DFT results

Cd₃SrO₄ (Cmmm, No. 65) / r2SCAN0, of the electrons alone, at long wavelengths / double refraction: 0.017 / refr. index: 2.086
Al₃Mn (I4/mmm, No. 139) / r2SCAN+rVV10 / net magnetization: 0.0 μB per atom
double perovskite TaAlSr₂O₆ / HSEsol / computed Eg^dir: 5.25 eV / computed fundamental gap including spin–orbit effects: 5.15 eV / ρ: 6.91 g/cm3 / formation energy ΔEcp relative to the most competing phases: -67 meV/atom
AlZnON (P3m1, No. 156) / r2SCAN, from the elastic constants / vL (polycrystal): 7.98 km s⁻¹ / polycrystalline transverse sound velocity: 4.30 km s⁻¹ / Debye temperature θD calculated from elastic constants: 642 K
Zn₄NaSb₃ (P6₃/mmc, No. 194), (101̄0) facet / DFT (PBEsol) / surface energy per unit area: 0.3 J/m2
AlBa₃P₃ (Cmce, No. 64) / r2SCAN+rVV10 / B0: 45 GPa
SnRhS (P2₁/c, No. 14) / optB88-vdW / ρ: 7.31 g/cm3 / formation energy ΔEcp relative to the most competing phases: -17 meV/atom
NdCaB₁₂ (Fm3̄m, No. 225) / r2SCAN meta-GGA / volume per atom: 10 Å³ per atom
PdAsSe (P2₁3, No. 198) / r2SCAN+rVV10 / G: 41 GPa / Young modulus: 110 GPa
In₃AgAs₂Se₂ (P4̄m2, No. 115) / r2SCAN+rVV10 / G: 18 GPa / Young modulus: 50 GPa
Ga₅AgS₈ (P4̄, No. 81) / HSE06 hybrid DFT / high-frequency dielectric constant ε∞: 5.61 / frequency of the softest optical mode at the Brillouin-zone center: 57 cm⁻¹ / highest phonon frequency at Γ with the non-analytical term correction: 417 cm⁻¹
La3Co2TlSn6 (Cmmm) / r2SCAN+rVV10 / G: 44 GPa / Young modulus: 109 GPa
Cu₄Dy₄K₂S₉ (C2/m, No. 12) / the Bethe-Salpeter equation for an X-ray absorption spectrum (on r2SCAN's bands) / X-ray absorption cross section at the first maximum of the sulfur K edge from the Bethe–Salpeter equation: 0.16 Mb
Cu2ZnSiTeSe3 (Cm) / r2SCAN+rVV10 / volume per atom: 22 Å³ per atom
Pb3Zn3V2TeO14 (P321), gap: HSE06, wavelength: 589, thickness: 500 / r2SCAN with independent particles and HSE06's gap, at long wavelengths / n(0) (IPA): 2.021 / independent-particle birefringence Δn in the long-wavelength limit: 0.007 [experiment: Pb3Zn3V2TeO14 (cheremnykhite): refractive index = 1.986 (at 589 nm, least principal value)]
AlFeZr (Amm2, No. 38) / r2SCAN meta-GGA / G: 79 GPa / Young modulus: 195 GPa